Within HSE06@PBE, rhombohedral In6 O12 W1 (space group No. 148) (under uniaxial strain of +1% in the [11̄00] direction) is found to have a calculated energy band gap of 3.55 eV.

Within r²SCAN, rhombohedral C1 Ge4 Hf1 Si4 (space group No. 160) (5 GPa) is found to have an average volume per atom of 18.2 Å³/atom.